DFT results

PBEsol+DMFT predicts that a C-for-B substitution (site 6 of 8) in orthorhombic Fe5Co3B8 in Pmm2 (6.25% C doping) has a maximum dynamically screened moment of a d shell in the paramagnetic state of 0.765 μB and a maximum instantaneous local moment of a d shell of 1.827 μB.
PBEsol gives a Pd-for-Ag substitution in trigonal AgCuAl3 in P-3m1 (1 out of 8) a ΔE_sub of -2.17 eV.
HSE06 predicts that the (100) surface of Cd3Hg2S5 in Imm2 (8.3 Å film) has a calculated bandgap energy of 2.16 eV.
r2SCAN gives a (110) slab of tetragonal Sc3Zr in P4/mmm (film thickness 4.5 Å) a vacuum work function of 3.01 eV.
PBEsol predicts that a Mo-for-Nb substitution in tetragonal Nb2WCo9 in P4/mmm (1 out of 8) has an electronic DOS in a window of about ±0.4 eV centered on the Fermi energy of 0.934 states/eV per atom.
rev-vdW-DF2 gives monoclinic WMoS3Te in Pm a calculated lowest direct bandgap of 1.210 eV.
HSE06 gives a (11-20) slab of rhombohedral SrCaNI in R-3m (film thickness 7.7 Å) an ionization energy of 3.99 eV.
HSE06 predicts that neutral antisite Au on the Cd sublattice in triclinic Cs2AuCdO in P-1 (vs. pure elements, 30 atoms/cell) (remark: doubtful: it includes the strain energy of another functional's geometry) has an E_form of 0.58 eV.
GAM gives a neutral Ca vacancy in trigonal Ca2Al2Se5 in P-3m1 (vs. pure elements, 36 atoms/cell) (remark: doubtful: it includes the strain energy of another functional's geometry) an E_form of 4.47 eV.
r2SCAN predicts that a neutral Te vacancy (site 4 of 4) in trigonal ZrPtSe2Te2 in P3m1 (36 atoms per supercell) (remark: doubtful) has an electronic DOS in a window of about ±0.4 eV centered on the Fermi energy of 0.294 states/eV per atom.
r²SCAN+D4 predicts that the (010) surface of In2AlF6 in C2/m (14.5 Å film) has an E_surf of 0.35 J/m².
r2SCAN gives a Si-for-C substitution (site 2 of 2) in monoclinic Hf5Ga2C3 in C2/m (1 out of 9) a cell length a of 5.774 Å, a b of 3.333 Å, a c-axis length of 16.70 Å, an average nearest-neighbor distance at the 6-coordinate dopant site of 2.485 Å and a volume change per atom of 3.022 %.
SOGGA gives HfTi2N2 in Immm an electronic DOS in a window of about ±0.2 eV centered on the Fermi energy of 0.393 states/eV per atom.
HSE06 gives a neutral Sb vacancy (site 4 of 6) in InGa7Sb8 in Pmm2 (32-atom cell, from the pure elements) (remark: doubtful: it includes the strain energy of another functional's geometry) an E_form of 4.04 eV.
SOGGA11 predicts that a neutral La interstitial in La3Pt4Ge2Si2 in Immm (33-atom cell) has an electronic DOS in a window of about ±0.4 eV centered on the Fermi energy of 0.600 states/eV per atom.
optB88-vdW predicts that trigonal Zr2Ta2Se7S in P3m1 (dopants far apart) has an electronic DOS in a window of about ±0.4 eV centered on the Fermi energy of 0.384 states/eV per atom.